* zinc-blende cobalt monoxide: Boltzmann equation in r2SCAN+U (remark: without scattering by spins) lattice thermal conductivity anisotropy κ_max/κ_min at 300 K (r2SCAN+U, BTE) 1.00, lattice thermal conductivity along the least conductive direction at 300 K (BTE, r2SCAN+U) 73.71 W m-1 K-1, directionally averaged κ_L at 300 K (BTE, r2SCAN+U) 73.71 W m-1 K-1
* CuS3ScSn in Pnma, no. 62: DFT-HSE06 net magnetic moment μ 0.0 Bohr magnetons per atom
* Al2MgN4Si in I-42m, no. 121: perturbation theory (r2SCAN) ion-clamped dielectric constant passed to AMSET 4.2
* As4BeCdSi2(102) surface in I-4, no. 82: DFT-r2SCAN E_surf 0.8 J/m^2